Computed values

the gas-phase dissociation RhMeCl2 → RhCl2 + CH3 was studied in CCSD(T)//ωB97X-D3(BJ) (remark: not checked against measurements; a ground state's spin is unsure), where its bond dissociation energy at 0 K equals 2.05 eV.
Within ωB97M-V//ωB97X-D3(BJ), AsO2(OH) → AsO(OH) + O (gas phase) (remark: not checked against measurements) is found to have a bond dissociation energy at 0 K of 2.71 eV.
the gas-phase dissociation TiHF3 → TiF3 + H was studied in r2SCAN-D4//ωB97X-D3(BJ) (remark: not checked against measurements), where its bond dissociation energy at 0 K equals 2.52 eV.
NbBr3 → NbBr2 + Br (gas phase) was studied in ωB97M-V//ωB97X-D3(BJ) (remark: not checked against measurements), where its bond dissociation energy at 0 K equals 3.59 eV.
the gas-phase dissociation Hf(NH2)(NMe2) → Hf(NH2) + NMe2 was studied in CCSD(T)//ωB97X-D3(BJ) (remark: not checked against measurements), where its bond dissociation energy at 0 K equals 4.04 eV.
the reaction AlH(AsH3)(g) → AlH(g) + AsH3(g) was studied in CCSD(T)//ωB97X-D3(BJ) (remark: not checked against measurements; the neutral has a lower form), where its bond dissociation energy at 0 K equals 0.15 eV.
Within ωB97M-V//ωB97X-D3(BJ), the gas-phase dissociation RuHCl3 → RuCl3 + H (remark: not checked against measurements; a ground state's spin is unsure) is found to have a bond dissociation energy at 0 K of 2.33 eV.
the gas-phase dissociation RhMeF2 → RhMeF + F was studied in r2SCAN-D4//ωB97X-D3(BJ) (remark: not checked against measurements), where its bond dissociation energy at 0 K equals 4.43 eV.
Within PBE0-D3(BJ)//ωB97X-D3(BJ), the gas-phase dissociation TeHPh → TePh + H (remark: not checked against measurements) is found to have a bond dissociation energy at 0 K of 2.54 eV.
the gas-phase dissociation AsMe2Ph → AsMePh + CH3 was studied in B2GP-PLYP-D3(BJ)//ωB97X-D3(BJ) (remark: not checked against measurements), where its bond dissociation energy at 0 K equals 2.65 eV.
the gas-phase dissociation SnEt → Sn + C2H5 was studied in CCSD(T)//ωB97X-D3(BJ) (remark: not checked against measurements; an atom's spin-orbit lowering may be too small), where its bond dissociation energy at 0 K equals 2.04 eV.
Within CCSD(T)//ωB97X-D3(BJ), LaBr2(NH2) → LaBr(NH2) + Br (gas phase) (remark: not checked against measurements) is found to have a bond dissociation energy at 0 K of 4.72 eV.
Within r2SCAN-D4//ωB97X-D3(BJ), the gas-phase dissociation Ge(OMe) → Ge + OCH3 (remark: not checked against measurements; an atom's spin-orbit lowering may be too small) is found to have a bond dissociation energy at 0 K of 3.60 eV.
the gas-phase dissociation BH3(NMe3) → BH2(NMe3) + H was studied in ωB97M-V//ωB97X-D3(BJ) (remark: not checked against measurements), where its bond dissociation energy at 0 K equals 4.39 eV.
the gas-phase dissociation BMe2(SMe) → BMe(SMe) + CH3 was studied in PBE0-D3(BJ)//ωB97X-D3(BJ) (remark: not checked against measurements), where its bond dissociation energy at 0 K equals 4.19 eV.
Within ωB97M-V//ωB97X-D3(BJ), the gas-phase dissociation SeMe(SMe) → Se(SMe) + CH3 (remark: not checked against measurements) is found to have a bond dissociation energy at 0 K of 2.30 eV.